{"formula": "Ni3P2", "sg": "P-4m2", "xc": "GGA-PBEsol", "E_form [eV per atom]": -0.46}
{"formula": "Zr4CN", "sg": "I-4m2", "xc": "r²SCAN", "E_form [eV per atom]": -1.07}
{"formula": "RhGa2", "sg": "P4/mmm", "xc": "optB88-vdW", "E_form [eV per atom]": -0.39}
{"formula": "C14H4F6N4", "sg": "P-1", "xc": "LDA", "remark": "doubtful: it includes the strain energy of another functional's geometry", "E_form [eV per atom]": -0.51}
{"formula": "MgSc5Ni3Ag3", "sg": "Imm2", "xc": "HSE", "remark": "doubtful: it includes the strain energy of another functional's geometry", "E_form [eV per atom]": -0.31}
{"formula": "NbWRuCo5", "sg": "Pmm2", "xc": "TPSS", "remark": "doubtful: it includes the strain energy of another functional's geometry", "E_form [eV per atom]": -0.09}
{"formula": "La2AsBr2", "sg": "P-3m1", "xc": "SG4", "remark": "doubtful: it includes the strain energy of another functional's geometry", "E_form [eV per atom]": -1.83}
{"formula": "Sr2In", "sg": "P-62m", "xc": "PET-OMAD-S (machine-learned potential)", "E_form [eV per atom]": -0.32}
{"formula": "Rb2Al2As2O", "sg": "C2/m", "xc": "r²SCAN", "E_form [eV per atom]": -1.32}
{"formula": "Zr2AgAuCd4", "sg": "Amm2", "xc": "r²SCAN", "E_form [eV per atom]": -0.19}
{"formula": "Pt2NiSi3", "sg": "R3m", "xc": "r2SCAN+rVV10", "E_form [eV per atom]": -0.44}
{"formula": "LiZrNO", "sg": "Pmmn", "xc": "GGA-PBEsol", "E_form [eV per atom]": -2.22}